## α-cristobalite SiO2(101) (4.9 single silanols per nm²) with adsorbed CH3Cl, adsorbed without dissociation, 0.61/nm²
r2SCAN+rVV10 results
distortion energy of the surface on adsorption: 0.06 eV
deformation energy of the adsorbate: 0.00 eV
adsorbate-surface interaction energy relative to the deformed fragments: -0.47 eV
E_ads,nl (nonlocal dispersion part of the adsorption energy): -0.15 eV
ΔZPVE upon adsorption: 0.03 eV
harmonic wavenumber of the highest-frequency adsorbate mode: 3184 cm⁻¹

## 2,3-dimethyl-1,3-butadiene adsorbed on hydroxylated α-Al2O3(0001), with 15.3 bridging OH per nm², coverage 0.73 per nm², intact
r2SCAN+rVV10 results
distortion energy of the surface on adsorption: 0.02 eV
deformation energy of the adsorbate: 0.01 eV
adsorbate-surface interaction energy relative to the deformed fragments: -0.73 eV
E_ads,nl (nonlocal dispersion part of the adsorption energy): -0.37 eV

## NH2 on Cl-terminated Si(111), all top-layer Si dangling bonds capped by Cl, adsorbed without dissociation, 0.87/nm²
r2SCAN+rVV10 results
remark: distant slab atoms move, so it may depend on the cell's size; at best metastable, as a reacted form is lower in r2SCAN+rVV10
distortion energy of the surface on adsorption: 1.75 eV
deformation energy of the adsorbate: 0.01 eV
adsorbate-surface interaction energy relative to the deformed fragments: -2.97 eV
E_ads,nl (nonlocal dispersion part of the adsorption energy): -0.18 eV
ΔZPVE upon adsorption: 0.23 eV
harmonic wavenumber of the highest-frequency adsorbate mode: 3321 cm⁻¹